First-principles data

When the band of the bend of OH bonded to Hf and Si (one mode per cell) at the reacting site before the step O-HfCl3* + H → O-HfCl2* + HCl (earlier: HfCl4 binds at O-H and loses Cl as HCl) on hydroxylated α-cristobalite SiO₂(101) (single silanols, 4.9 OH/nm²) (1.6 nm² cell) is calculated with r²SCAN+rVV10 (remark: such values missed their lab check in r2SCAN+rVV10), the band position (harmonic approximation) is 1136 cm^-1 and the harmonic frequency ω of the deuterated analog (D for H) is 870 cm^-1.